Simulation summary

full matrix elements in PBEsol, on HSE06's bands predicts that ZB InP (carriers: electrons) has an electron mobility from full matrix elements of 4900 cm²/(V s).